Calculated properties

With DFT (PBEsol), we obtain for an aluminum substitutional on tin (AlSn) (site 2 of 2) in TaPd₁₂Sn₃ (#123) (substituted fraction x = 1/6) a DOS within ~0.4 eV of EF of 0.236 states/eV per atom.
Calculations on BaPdGe (P213) with DFT (PBEsol) yield a DOS within ~0.4 eV of EF of 0.335 states/eV per atom, a modulus of rigidity (Hill average) of 20.59 GPa, a Hill Young's modulus EH of 55.77 GPa, an elastic stiffness c11 of 85.11 GPa, an elastic stiffness c12 of 53.26 GPa and an elastic stiffness c44 of 24.45 GPa.
With MS-B86bl, we obtain for a vanadium substitutional on tungsten (next to 1 S and 5 Se) in TaW₃S₃Se₅ (#1) (substituted fraction x = 1/6) a DOS within ~0.4 eV of EF of 0.416 states/eV per atom.
With r2SCAN-L, we obtain for a neutral phosphorus monovacancy (VP) (6-fold site) in CaRu₆P₄ (#187) (33 atoms per supercell) a DOS within ~0.4 eV of EF of 0.729 states/eV per atom.
With HSE06 hybrid DFT, we obtain for a neutral boron monovacancy (VB) in Pt₂Ni₃B₂ (#12) (35 atoms per supercell) a DOS within ~0.4 eV of EF of 0.400 states/eV per atom.
Calculations on an antimony substitutional on arsenic (SbAs) in Sr₂Ru₂As₂N (#12) (substituted fraction x = 1/8) with DFT (PBEsol) yield a DOS within ~0.4 eV of EF of 0.495 states/eV per atom.
With DFT (PBEsol), we obtain for SrPd2GeP (I4mm) a DOS within ~0.4 eV of EF of 0.484 states/eV per atom.
Calculations on Mg₇In₄Sn (#164) with HSEsol yield a DOS within ~0.4 eV of EF of 0.295 states/eV per atom.
With r2SCAN meta-GGA, we obtain for an iron substitutional on nickel (FeNi) (site 1 of 2) in CoPt₃Ni₂Si₆ (#99) (substituted fraction x = 1/8) a DOS within ~0.4 eV of EF of 0.272 states/eV per atom.
Calculations on V₂ReMoS₈ (#25) with HSE06 hybrid DFT yield a DOS within ~0.4 eV of EF of 0.205 states/eV per atom.
Calculations on PtS₂ (#58) with HSE06 hybrid DFT yield a DOS within ~0.4 eV of EF of 0.203 states/eV per atom.
Calculations on a neutral H interstitial in La2Pt2Au (P4/mbm) (30-atom cell) with r2SCAN+SOC yield a DOS within ~0.4 eV of EF of 0.491 states/eV per atom.
Calculations on a strontium substitutional on niobium (SrNb) (6-fold site) in Nb₃Si₂ (#127) (substituted fraction x = 1/18) with GAM yield a DOS within ~0.4 eV of EF of 0.536 states/eV per atom.
With HSEsol, we obtain for an indium substitutional on niobium (InNb) (site 1 of 2) in Nb₂W₃Si₃C₈ (#156) (25% In doping) a DOS within ~0.4 eV of EF of 0.304 states/eV per atom.
Calculations on a mercury substitutional on gallium (HgGa) in RhCoZnGa (#216) (substituted fraction x = 1/8) with r2SCAN+SOC yield a DOS within ~0.4 eV of EF of 0.562 states/eV per atom.
Calculations on Ag substituting for Ru (site 3 of 5) in Ru3Rh (P-6m2) (11.1% Ag) with r2SCAN meta-GGA yield a DOS within ~0.4 eV of EF of 0.929 states/eV per atom.